crystal	space group	case	theory	remark	result	measured
Ni3Cu2	I4/mmm	(110) surface, 5.2 Å film	GGA-PBEsol	-	specific surface energy 2.4 J/m2	-
Br2 O11 Te6	Cmcm, No. 63	neutral O self-interstitial, 38 atoms/cell	HSE06@PBE	-	calculated highest occupied to lowest unoccupied eigenvalue gap 2.453 eV; total spin magnetic moment of the cell 2 μB; largest atomic spin magnetic moment 0.806 μB	-
Fe3Co2Pt	P2/m	-	GGA-PBE	-	volume per atom 12 Å³ per atom	-
ordered Ba<sub>0.5</sub>Sr<sub>0.5</sub>TiO<sub>3</sub>	Fm-3m, No. 225	-	GGA-PBE	doubtful: it includes the strain energy of another functional's geometry	E<sub>f</sub> -3.1 eV/atom	-
As1 P1 Pd2 Sr1	P4mm, No. 99	-	GGA-PBE	-	E<sub>f</sub> -0.8 eV/atom	-
(001) Mo1 Si6 W2 surface	Immm, No. 71	9.7 Å thin film	DFT-LDA	-	workfunction 4.9 eV	-
α-CsCl	Pm-3m	(110) surface, 5.6 Å film	HSE	-	calculated smallest direct gap 5.379 eV	bulk CsCl (Pm-3m): band gap 8.3 eV
Ti2AlSi2Ge	C2	-	SCAN	-	density of electronic states g(E) within roughly 0.4 eV on either side of the Fermi level 0.516 states/eV per atom	-
ordered Hf<sub>2.5</sub>Ti<sub>0.5</sub>CrN<sub>4</sub>	I4/mmm, No. 139	-	SCAN	doubtful: it includes the strain energy of another functional's geometry	energy of mixing ΔE<sub>mix</sub> (reference states: Ti<sub>3</sub>CrN<sub>4</sub> and Hf<sub>3</sub>CrN<sub>4</sub>, both in space group P4/mmm) 98.56 meV/atom	-
Cu2 Pd1 Rh3	P-62m, No. 189	-	revPBE	doubtful: it includes the strain energy of another functional's geometry	E<sub>f</sub> 0.1 eV/atom	-
ordered LiLaIn<sub>5.5</sub>Ga<sub>0.5</sub>	Fmm2, No. 42	-	GGA-PBEsol	-	density of electronic states g(E) within roughly 0.4 eV on either side of the Fermi level 0.458 states/eV per atom; energy of mixing ΔE<sub>mix</sub> (reference states: LiLaIn<sub>6</sub> and LiLaGa<sub>6</sub>, both in space group P4/mmm) 8.284 meV/atom	-
(001) Ta surface	Im-3m, No. 229	11.5 Å thin film	GGA-PBEsol	-	mean nearest-neighbor separation 2.785 angstrom; film thickness (nucleus to nucleus) 9.521 angstrom; minimum interatomic distance 2.737 angstrom	-
Ti2SiGe	C2/m	neutral Ti vacancy, 28-atom cell	DFT-LDA	-	density of electronic states g(E) within roughly 0.4 eV on either side of the Fermi level 0.691 states/eV per atom	-
Al2 N1 P1	P3m1, No. 156	neutral Al antisite on the P site, 36 atoms per supercell, pure elements as reference	GGA-PBE	-	defect formation energy 3.5 eV	-
ordered Mg<sub>0.5</sub>Zn<sub>0.5</sub>La<sub>2</sub>O<sub>4</sub>	Cmmm, No. 65	-	PBE+D3(BJ)	doubtful: it includes the strain energy of another functional's geometry	energy of mixing ΔE<sub>mix</sub> (reference states: MgLa<sub>2</sub>O<sub>4</sub> and ZnLa<sub>2</sub>O<sub>4</sub>, both in space group I4/mmm) 1.407 meV/atom	-
As1 Cl5 Mg4	P-62m, No. 189	-	GGA-PBEsol	-	CBM effective mass 0.30 m₀	-